formula; space group; method; volume per atom [Å³ per atom]
tetragonal CaIn4Te3; I4/mcm; HSEsol; 29.3
triclinic BaSr2CaSnSeS4; P1; r2SCAN+rVV10; 27.9
orthorhombic Cs2CaTe2; Cmc2_1; r2SCAN+rVV10; 48.7
rhombohedral TbTeF; R3m; DFT (r2SCAN); 24.4